Simulation summary

When At3 Ba4 Br1 H4 in #107 is calculated with DFT-r2SCAN, the conduction-band effective mass is 0.52 m_0. When Al4 O8 Ti1 in #12 is calculated with r2SCAN+rVV10 (remark: doubtful), the conduction-band effective mass is 2.00 m_0. When KN3 in R-3m is calculated with DFT-r2SCAN, the conduction-band effective mass is 1.05 m_0. When CsLiH2 in R3m is calculated with DFT-r2SCAN, the conduction-band effective mass is 0.61 m_0. When Hg4 S3 Se2 Zn1 in #160 is calculated with HSEsol (remark: doubtful: the gap is so narrow that the bands may be inverted), the conduction-band effective mass is 0.04 m_0. When Ba1 Br6 K2 Mn1 in #164 is calculated with SCAN+rVV10, the conduction-band effective mass is 1.07 m_0. When Ca2 Cl3 F1 in #31 is calculated with DFT-r2SCAN, the conduction-band effective mass is 0.94 m_0. When MgGeP2O8 in C2/m is calculated with WC, the conduction-band effective mass is 0.58 m_0. We ran r2SCAN+D4+SOC on Zn3BiClI2 in Pm and found that its conduction-band effective mass is 0.13 m_0. When I1 O2 Sb1 Zn1 in #11 is calculated with DFT (LDA) (remark: doubtful), the conduction-band effective mass is 1.14 m_0. We ran DFT-HSE06 on As2 Cs2 S1 Se4 Te1 in #1 (remark: doubtful: it relaxed to a cell whose proportions differ from the given one's by over 8%) and found that its conduction-band effective mass is 0.64 m_0. When ordered K₀.₅Na₁.₅S in #115 is calculated with HLE16, the conduction-band effective mass is 0.45 m_0. When Cl3 Hg1 Li1 in #12 is calculated with r2SCAN+D3(BJ), the conduction-band effective mass is 0.53 m_0. When Ba1 Ga2 H6 in #160 is calculated with HSE06+D3(BJ), the conduction-band effective mass is 0.89 m_0. When Ca2SiSe2S2 in Cc is calculated with DFT-PBEsol, the conduction-band effective mass is 0.60 m_0. We ran PBEsol+SOC on Rb2MgCdAs2 in P-4m2 (remark: doubtful: the gap is so narrow that the bands may be inverted) and found that its conduction-band effective mass is 0.07 m_0. We ran DFT-PBEsol on As8 Ge4 Mg1 Zn3 in #1 (remark: doubtful: the gap is so narrow that the bands may be inverted) and found that its conduction-band effective mass is 0.03 m_0. When In2Ga2TeSe5 in Cm is calculated with rVV10 (remark: doubtful: the gap is so narrow that the bands may be inverted), the conduction-band effective mass is 0.06 m_0. When Ba1 N2 Ti1 in #122 is calculated with DFT-PBEsol, the conduction-band effective mass is 1.44 m_0. We ran MS0 on Ga1 Lu1 O3 in #167 and found that its conduction-band effective mass is 0.38 m_0. When H6 Rb2 Si1 in #225 is calculated with DFT-r2SCAN, the conduction-band effective mass is 0.45 m_0. We ran DFT (LDA) on B1 Ga2 N1 P2 in #8 (remark: doubtful: the gap is so narrow that the bands may be inverted) and found that its conduction-band effective mass is 0.35 m_0. We ran r2SCAN+D4 on ordered K₀.₇₅Rb₀.₂₅Br in #65 and found that its conduction-band effective mass is 0.39 m_0. We ran rev-vdW-DF2 on SnB2TiO6 in R-3 (remark: doubtful) and found that its conduction-band effective mass is 1.95 m_0. We ran DFT (LDA) on Al4 As1 In2 P5 in #156 and found that its conduction-band effective mass is 0.33 m_0. We ran DFT-r2SCAN on Cd2 Hg2 S5 Zn1 in #44 and found that its conduction-band effective mass is 0.11 m_0. We ran DFT (LDA) on ordered LuCl₁.₅I₁.₅ in #174 (remark: doubtful) and found that its conduction-band effective mass is 0.70 m_0. When Au1 Cl2 K1 in #166 is calculated with DFT-r2SCAN, the conduction-band effective mass is 0.70 m_0. When Fr2K6Te3Se in Fmm2 is calculated with DFT-PBEsol, the conduction-band effective mass is 0.29 m_0. When Ge1 Sr2 in #225 is calculated with DFT-PBEsol (remark: doubtful: the gap is so narrow that the bands may be inverted), the conduction-band effective mass is 0.52 m_0. When Be2Si2P3Sb in C2 is calculated with HISS+SOC, the conduction-band effective mass is 0.29 m_0. When Ag2 Ca1 Sn1 Te4 in #121 is calculated with DFT-r2SCAN, the conduction-band effective mass is 0.19 m_0.